Computed values

Crystal	Space group	Case	Theory	Remark	Result
GaN	P6₃mc, No. 186	Zn_Ga at the perfect basal screw dislocation, Burgers vector 1/3⟨11-20⟩, line along ⟨11-20⟩, core structure: shuffle set, in the middle of a six-membered ring, one defect per 12.7 Å of line	r2SCAN meta-GGA	-	nearest-neighbour distance of Zn in the bulk, charge state -1 2.02 Å; net charge on the zinc atom from Löwdin population analysis, for the bulk defect with total charge -1 1.50 e
GaAs	F4̄3m, No. 216	Zn_Ga at the As core of the perfect 60° dislocation, Burgers vector 1/2⟨110⟩, line along ⟨110⟩, glide plane (111), core structure: glide set, with a 5/7 ring and a single period, one defect per 16.0 Å of line	r2SCAN meta-GGA	-	nearest-neighbour distance of Zn in the bulk, charge state -1 2.43 Å; net charge on the zinc atom from Löwdin population analysis, for the bulk defect with total charge -1 1.26 e
AlAs	F4̄3m, No. 216	substitutional Zn on the Al site at the As-core 90° Shockley partial, Burgers vector 1/6⟨112⟩, line along ⟨110⟩, glide plane (111), core structure: glide set, with the double-period reconstruction, one defect per 16.1 Å of line	r2SCAN meta-GGA	-	shortest bond length of Zn at the dislocation core in the -1 charge state 2.45 Å; Löwdin Q(Zn), core site, charge state -1 1.25 e; distance of the lowest-energy site from the dislocation core centre, charge state -1 0.8 Å; ΔV/V (Voronoi) of its most favorable site in the clean core (q = -1) 2.6 %
Si	Fd3̄m, No. 227	Zn substituting for Si at the Lomer dislocation, Burgers vector 1/2⟨110⟩, line along ⟨110⟩, glide plane (001), core structure: 5/7 ring, one defect per 15.4 Å of line	r2SCAN meta-GGA	the crystal between the cell's cores is strongly sheared	shortest bond length of Zn at the dislocation core in the -2 charge state 2.42 Å; Löwdin Q(Zn), core site, charge state -2 1.22 e; distance of the lowest-energy site from the dislocation core centre, charge state -2 3.0 Å; ΔV/V (Voronoi) of its most favorable site in the clean core (q = -2) 20.7 %